DFT results

We ran LDA on the TiCrC2 (11-20) surface [R-3m] (8.8 Å thick) and found that its density of states within about 0.2 eV of the Fermi level is 0.476 states/eV per atom. When FeSi-type RhSn is calculated with PW91 (remark: doubtful), the density of states within about 0.2 eV of the Fermi level is 0.233 states/eV per atom. When the RuPdSi4 (11-20) surface [R-3m] (6.1 Å thick) is calculated with PBE, the density of states within about 0.2 eV of the Fermi level is 0.451 states/eV per atom. When a (0001) slab of Re3Ni (film thickness ~9 Å) is calculated with MS2, the density of states within about 0.2 eV of the Fermi level is 0.562 states/eV per atom. When a (001) film of Ru (about 10 Å thick, with Co for the outermost Ru) is calculated with PBE, the density of states within about 0.2 eV of the Fermi level is 1.674 states/eV per atom, the spin polarisation near the Fermi level is -17.42 % and the largest spin moment on one atom is 1.631 μB. When the PtSn4 (1 1 0) surface [Ccce] (5.6 Å thick) is calculated with r²SCAN, the density of states within about 0.2 eV of the Fermi level is 0.370 states/eV per atom. We ran AM05 on the TaGe2 (0001) surface [P6_222] (11.2 Å thick) and found that its density of states within about 0.2 eV of the Fermi level is 0.702 states/eV per atom. We ran PBE+D2 on the (100) surface of CaMnSi [P4/nmm] (9.8 Å film) and found that its density of states within about 0.2 eV of the Fermi level is 0.787 states/eV per atom, its spin polarisation near the Fermi level is -18.14 % and its largest spin moment on one atom is 2.401 μB. We ran r2SCAN+rVV10 on the LaRu2P2 (1 0 1) surface [I4/mmm] (3.8 Å thick) and found that its density of states within about 0.2 eV of the Fermi level is 0.996 states/eV per atom. We ran PBE on a (11-20) film of Si5C (about 7 Å thick ({110} on the underlying cubic axes)) and found that its density of states within about 0.2 eV of the Fermi level is 0.195 states/eV per atom. We ran LDA on the (111) surface of Co [Fm-3m] (14.0 Å film) and found that its density of states within about 0.2 eV of the Fermi level is 1.137 states/eV per atom, its spin polarisation near the Fermi level is -69.29 % and its largest spin moment on one atom is 1.688 μB. We ran PBEsol on TaNbAsP [Imm2] and found that its density of states within about 0.2 eV of the Fermi level is 0.161 states/eV per atom, its shear modulus (Hill average) is 110.5 GPa and its Young's modulus (Hill average) is 279.2 GPa. We ran r2SCAN+D3(BJ) on a two-dimensional crystal of VSe2 [P-3m1] (5 monolayers) and found that its density of states within about 0.2 eV of the Fermi level is 0.776 states/eV per atom. We ran PBE on W2CSi [P-6m2] and found that its density of states within about 0.2 eV of the Fermi level is 0.324 states/eV per atom and its mean Fermi velocity is 4.877 10⁵ m/s. We ran PBE on the (010) surface of Ni2AlAs [Pmc21] (11.4 Å film) and found that its density of states within about 0.2 eV of the Fermi level is 0.512 states/eV per atom. When a (100) slab of Li2AgCd (slab thickness ca. 11 Å, Miller indices {110} referred to the underlying cubic lattice) is calculated with PBE (remark: doubtful), the density of states within about 0.2 eV of the Fermi level is 0.403 states/eV per atom. When LaIrSi3 [I4mm] is calculated with PBEsol+SOC, the density of states within about 0.2 eV of the Fermi level is 0.314 states/eV per atom. We ran PBE on the MoC (10-10) surface [P6_3/mmc] (5.0 Å thick) and found that its density of states within about 0.2 eV of the Fermi level is 0.807 states/eV per atom. We ran PBEsol on the AuAgZn2 (1 1 0) surface [Fm-3m] (4.4 Å thick) and found that its density of states within about 0.2 eV of the Fermi level is 0.535 states/eV per atom. We ran PBEsol on Heusler Ru2TiSn (remark: doubtful) and found that its density of states within about 0.2 eV of the Fermi level is 0.134 states/eV per atom. We ran LDA on the TaW2Mo2 (1 0 0) surface [C2/m] (12.9 Å thick) and found that its density of states within about 0.2 eV of the Fermi level is 0.700 states/eV per atom. When PdAuSn2 [P-3m1] is calculated with PBEsol, the density of states within about 0.2 eV of the Fermi level is 0.337 states/eV per atom and the mean Fermi velocity is 9.895 10⁵ m/s. When a (110) slab of HfRu (~9 Å thick, outermost Hf replaced by Al) is calculated with PBE, the density of states within about 0.2 eV of the Fermi level is 0.566 states/eV per atom. When a two-dimensional crystal of 3R-NbS2 [R3m] (3 monolayers) is calculated with optB88-vdW, the density of states within about 0.2 eV of the Fermi level is 0.899 states/eV per atom.